First-principles data

Al$_8$Cu$_2$MoNb (P312), Mo$_{Cu}^{0}$ (next to 9 Al and 3 Mo), 36-atom host supercell by HSE06 → density of states within about 0.4 eV of the Fermi level 0.380 states/eV per atom
Br$_3$Ca$_2$CdSb (P4/mmm) by r2SCAN → density of states within about 0.4 eV of the Fermi level 0.160 states/eV per atom
Ge$_3$Sr$_5$ (I4/mcm) by TPSS (remark: doubtful: the average over energy may be far from the value at the Fermi level itself, and can even change the other way) → density of states within about 0.4 eV of the Fermi level 0.584 states/eV per atom
AuInSb (F-43m), neutral Sb vacancy, 48-atom cell by OFR2 → density of states within about 0.4 eV of the Fermi level 0.486 states/eV per atom
W2MoReS8 (Imm2), Bi substituting for W, 1 in 4 by rev-vdW-DF2 → density of states within about 0.4 eV of the Fermi level 0.400 states/eV per atom
CuPtSn$_2$Zn$_3$ (P6$_3$/mmc), Zn$_{Sn}^{0}$, 42-atom host supercell by HSE06 → density of states within about 0.4 eV of the Fermi level 0.215 states/eV per atom
Cr$_2$Rh$_5$V (I4/mmm) by SOGGA11 → density of states within about 0.4 eV of the Fermi level 1.079 states/eV per atom, spin polarisation near the Fermi level 19.39 %, largest spin moment on one atom 1.029 μB
IrRh$_4$V (Cmmm) by WC → density of states within about 0.4 eV of the Fermi level 0.856 states/eV per atom
BaPdZn$_2$ (Cmcm), Co$_{Pd}$, 1 of 8 replaced by PBEsol → density of states within about 0.4 eV of the Fermi level 0.522 states/eV per atom
Se$_4$VZr (P2/m), As$_{Se}$ (next to 1 V and 2 Zr), doped with 6.25% arsenic by r2SCAN → density of states within about 0.4 eV of the Fermi level 0.447 states/eV per atom, spin polarisation near the Fermi level 56.69 %, net spin moment of the cell 4.038 μB, largest spin moment on one atom 1.497 μB
N$_6$Nb$_5$Zr (P$\bar{6}$m2), V$_{Nb}^{0}$ (site 3 of 3), 48-atom host supercell by v2-sregTM → density of states within about 0.4 eV of the Fermi level 0.293 states/eV per atom
AlAu$_3$Ca$_2$Zn$_4$ (P$\bar{4}$m2), V$_{Zn}^{0}$ (site 3 of 3), 30-atom host supercell by optB88-vdW → density of states within about 0.4 eV of the Fermi level 0.417 states/eV per atom
Ge$_3$InMg$_4$Sr$_2$ (P$\bar{4}$m2) by r²SCAN+D3(BJ) → density of states within about 0.4 eV of the Fermi level 0.231 states/eV per atom
Ga4N2PAs (Cm), neutral N-on-P antisite, 32-atom cell by HSE06 → density of states within about 0.4 eV of the Fermi level 0.052 states/eV per atom
Cr3Si-type Nb$_3$Si, Mg$_{Si}$, 1 of 8 replaced by PBEsol → density of states within about 0.4 eV of the Fermi level 1.091 states/eV per atom
Bi$_2$SnY$_4$ (I$\bar{4}$2d), Y$_{i}^{0}$, 28-atom host supercell by AM05 → density of states within about 0.4 eV of the Fermi level 0.855 states/eV per atom
GeSn$_2$Te$_4$ (P$\bar{1}$) by LDA → density of states within about 0.4 eV of the Fermi level 0.413 states/eV per atom
HfN$_4$NbTa$_2$ (P3m1), V$_{Ta}^{0}$ (site 2 of 2), 32-atom host supercell by HSE06 → density of states within about 0.4 eV of the Fermi level 0.205 states/eV per atom
Co$_4$Fe$_3$Ni$_5$ (P2/m), V$_{Ni}^{0}$ (site 1 of 3), 24-atom host supercell by PBEsol → density of states within about 0.4 eV of the Fermi level 0.931 states/eV per atom, spin polarisation near the Fermi level -44.56 %, net spin moment of the cell 34.57 μB, largest spin moment on one atom 2.783 μB
In$_2$Ni$_6$SbSn (Pmm2), V$_{In}^{0}$ (site 1 of 2), 30-atom host supercell by OFR2 → density of states within about 0.4 eV of the Fermi level 0.719 states/eV per atom
Cu2ZnO4 (R3m), Al substituting for Zn (6-fold site), 1 in 4 by SOGGA → density of states within about 0.4 eV of the Fermi level 0.777 states/eV per atom
CrF$_6$Na (Fm$\bar{3}$m), Sr$_{Na}$, 1 of 4 replaced by PBEsol (remark: doubtful: the average over energy may be far from the value at the Fermi level itself, and can even change the other way) → density of states within about 0.4 eV of the Fermi level 0.502 states/eV per atom
IrSiY (Pnma) by r²SCAN+SOC → density of states within about 0.4 eV of the Fermi level 0.373 states/eV per atom
CuO (P42/mmc) by r²SCAN-L → density of states within about 0.4 eV of the Fermi level 0.584 states/eV per atom
Ni$_4$Si (I4/m), Zn$_{Ni}$, doped with 25% zinc by LDA → density of states within about 0.4 eV of the Fermi level 0.470 states/eV per atom
Y6MnAs2 (P31m), Ga substituting for As, 1 in 6 by HSE06 → density of states within about 0.4 eV of the Fermi level 0.385 states/eV per atom, spin polarisation near the Fermi level 20.89 %, net spin moment of the cell 3.77 μB, largest spin moment on one atom 3.922 μB
SrMg2PtIn (I4mm), neutral Mg-on-Pt antisite, 25-atom cell by HSE03 → density of states within about 0.4 eV of the Fermi level 0.491 states/eV per atom
N$_3$ZnZr$_4$ (P6$_3$/mmc) by GAM → density of states within about 0.4 eV of the Fermi level 0.423 states/eV per atom
Ba$_2$CuIr (R3m) by PBEsol → density of states within about 0.4 eV of the Fermi level 0.644 states/eV per atom
CrCuInS$_4$ (Imma) by LDA → density of states within about 0.4 eV of the Fermi level 0.578 states/eV per atom, spin polarisation near the Fermi level 52.31 %, largest spin moment on one atom 2.960 μB
AuCo$_2$Si$_4$ (R$\bar{3}$m) by PBEsol → density of states within about 0.4 eV of the Fermi level 0.396 states/eV per atom
Co$_3$CuTaTi (R3m), Nb$_{Ti}$, 1 of 4 replaced by r2SCAN → density of states within about 0.4 eV of the Fermi level 1.210 states/eV per atom